r²SCAN gives the Ga–vacancy complex (GaIn–VIn) in cubic indium(III) oxide (charge -3, on the In site with 6 O at 2.18 Å and the In site with 6 O at 2.13 to 2.23 Å, atom: In with 6 O at 2.08 to 2.31 Å, 3.3 Å from the defect) an In Bader charge q (ground state) of 1.93 e and a defect-induced change in the Bader charge on indium of -0.01 e.

r²SCAN gives Se on O's site in InGaZnO4 [P2/m] (Ga and Zn ordered in rows, charge +2, on the O site with 2 Ga at 1.90 Å and 2 Zn at 1.99 to 2.34 Å) a Bader partial charge q on one indium atom lying 3.2 Å from the defect center of 1.94 e, a Bader partial charge q on one oxygen atom lying 3.4 Å from the defect center of -1.29 e, a Bader partial charge q on one oxygen atom lying 3.5 Å from the defect center of -1.29 e, a Bader partial charge q on one indium atom lying 4.0 Å from the defect center of 1.94 e and a Bader partial charge q on one oxygen atom lying 4.8 Å from the defect center of -1.26 e.